Simulation summary

(2×1) Si(100) with Cl on every dimer atom, one each, etch step (*Si)2GeCl2 + HCl(g) → (*Si)GeCl3 + *SiH (HCl breaking the Ge-Si back bond; once the site has reacted with 1 Cl2; Ge in place of the reacting Si atom), periodic surface cell, 1.18 nm² in area
functional: r2SCAN+rVV10
remark: includes the strain of a crowded layer
new germanium–chlorine bond length in the product: 2.16 angstrom
new silicon–hydrogen bond length in the product: 1.48 angstrom

Gd-doped antipolar orthorhombic Pbca Hf$_{0.5}$Zr$_{0.5}$O$_{2}$ with 6.25% Gd on the cation sites and 1.56% charge-compensating O vacancies on the O sites, in-plane lattice fixed to the polar phase's (001) plane at -1% biaxial strain, most stable orientation of this phase, one Hf$_{15}$Zr$_{15}$Gd$_{2}$O$_{63}$ special quasirandom structure
functional: DFT (LDA)
remark: not checked against measurements
shortest pseudocubic lattice parameter: 4.965 angstrom
intermediate pseudocubic lattice parameter: 5.073 angstrom
long-axis lattice parameter of the pseudocubic cell: 5.161 angstrom

vacant O site near the boundary between non-crystalline Al$_{2}$O$_{3}$ and non-crystalline In$_{3}$GaZn$_{2}$O$_{8}$, a-Al$_{2}$O$_{3}$ side, 5.2 Å from interface 2, site with 3 Al nearest neighbors
functional: DFT-HSE06
remark: one site in one model; one charge is only metastable; the defect moves or rebonds away from this site; a lower structure may be missing; this method missed its lab check
+2/+1 CTL referenced to the VBM of amorphous In$_{3}$GaZn$_{2}$O$_{8}$: 5.34 eV
trap level (+2/+1) below E$_{C}$ of a-In$_{3}$GaZn$_{2}$O$_{8}$: -3.07 eV
+2/+1 CTL referenced to the VBM of amorphous Al$_{2}$O$_{3}$: 5.59 eV
trap level (+2/+1) below E$_{C}$ of a-Al$_{2}$O$_{3}$: -0.15 eV
+2/0 CTL referenced to the VBM of amorphous In$_{3}$GaZn$_{2}$O$_{8}$: 4.08 eV
trap level (+2/0) below E$_{C}$ of a-In$_{3}$GaZn$_{2}$O$_{8}$: -1.81 eV

free-standing monolayer WSe2 (2H) under 2% biaxial compression
functional: r2SCAN+rVV10 with spin–orbit coupling
remark: such values missed their lab check
vacuum-referenced valence band maximum: -5.03 eV

amorphous SiO2 with 4.1 OH per nm², reaction O-H* + HfCp(NMe2)3 → O-Hf(C5H5)(NMe2)2* + HNMe2 (HfCp(NMe2)3 = (cyclopentadienyl)tris(dimethylamido)hafnium) at a full inhibitor layer of 1,2,4-triazole (bound by triazole + OH* → C2H2N3* + H2O; 3.4 per nm²), 1.45 nm² cell, gas at 10 Pa
functional: transition-state theory on HSE06-D3(BJ)//r2SCAN+rVV10
remark: not checked against measurements; from a constrained structure, not a true saddle; one patch of a glass that a learned potential made; the slab has a lower form; with estimated vibrations
log10(k/s⁻¹) from the adsorbed state at 250 °C: -8.0

bare W(110), tricarbonyl(1,3-cyclohexadiene)ruthenium adsorbed, 1.13 nm² cell
functional: r2SCAN+rVV10
molecular adsorption energy (negative if bound): -5.76 eV

Ru (space group P6$_{3}$/mmc, no. 194), extrinsic (extra-plane) stacking fault on (0001)
functional: LDA on r2SCAN geometries
remark: not checked against measurements
planar fault energy: 1039 mJ/m²

B adlayer on the Ni(111) surface, slab area 0.85 × 10⁻¹⁴ cm² per cell
functional: rev-vdW-DF2
remark: the surface itself rearranges; lies above a mixture of thinner and denser layers in rev-vdW-DF2; may be far too high, as forms that rebuild the surface were set aside
work function for an areal density of 9.4 adsorbates per nm²: 5.11 eV
Δq$_{Bader}$ per adsorbate (mean, negative for electron gain) at 9.4 nm⁻²: -0.06 e